DFT results

At the r²SCAN+D3(BJ)-ATM level, MgCd<sub>2</sub>Zn<sub>2</sub>Se<sub>5</sub> in No. 160 shows an electron band mass of 0.13 m₀.
At the TASK level, LiCd<sub>2</sub>GaTe<sub>4</sub> in No. 121 (remark: doubtful) shows an electron band mass of 0.24 m₀.
At the r²SCAN level, RbPt<sub>2</sub>S<sub>3</sub> in No. 166 shows an electron band mass of 0.50 m₀.
According to HSE12s, RbNaCdO2 in C2/c has an electron band mass of 0.36 m₀.
At the r²SCAN+D3(BJ) level, GeC in No. 136 (remark: doubtful) shows an electron band mass of 0.36 m₀.
According to PBEsol, Cd2Zn3S4Se in I-4m2 has an electron band mass of 0.13 m₀.
According to r²SCAN, Ag<sub>2</sub>PbBr<sub>4</sub> in No. 12 has an electron band mass of 0.46 m₀.
At the vdW-DF level, CuGa2AsSe2 in Cmc21 (remark: doubtful: the gap is so narrow that the bands may be inverted) shows an electron band mass of 0.07 m₀.
According to PBEsol, RbTeS2 in P1 has an electron band mass of 0.79 m₀.
According to rSCAN, an atomically thin sheet of ordered InSe<sub>0.25</sub>S<sub>0.75</sub> has an electron band mass of 0.24 m₀.
According to r²SCAN, Sn<sub>2</sub>Te<sub>5</sub> in No. 12 has an electron band mass of 0.19 m₀.
According to r²SCAN, Rb<sub>2</sub>RhCo<sub>2</sub>S<sub>4</sub> in No. 69 has an electron band mass of 0.90 m₀.
According to r²SCAN+D3(BJ)+SOC, K<sub>5</sub>AuCl<sub>4</sub> in No. 12 has an electron band mass of 0.94 m₀.
According to LDA, In<sub>2</sub>SiS<sub>2</sub>Se in No. 2 (remark: doubtful) has an electron band mass of 0.40 m₀.
According to rev-vdW-DF2, ordered As<sub>2</sub>Te<sub>0.5</sub>S<sub>2.5</sub> in No. 8 (remark: doubtful) has an electron band mass of 0.34 m₀.
At the PBEsol level, YSc<sub>2</sub>In<sub>2</sub>N<sub>5</sub> in No. 139 shows an electron band mass of 0.32 m₀.
At the TASK level, SrCaMgP2 in Cmc21 shows an electron band mass of 0.39 m₀.
According to LDA, Al<sub>7</sub>BSb<sub>8</sub> in No. 44 has an electron band mass of 0.17 m₀.
At the PBEsol level, NaGeBiTe3 in P3m1 shows an electron band mass of 0.16 m₀.
According to r²SCAN, CsRbK2Na4Se4 in I4mm has an electron band mass of 0.27 m₀.
According to HSE06, MnAlSi in No. 107 has an electron band mass of 0.94 m₀.
According to PBEsol, CaLaAgTe<sub>3</sub> in No. 11 has an electron band mass of 0.38 m₀.
According to optB88-vdW, an atomically thin sheet of SnPtSe<sub>4</sub> in No. 12 (3 monolayers) has an electron band mass of 0.45 m₀.
At the PBEsol level, Bi<sub>2</sub>SnO<sub>5</sub> in No. 36 shows an electron band mass of 0.49 m₀.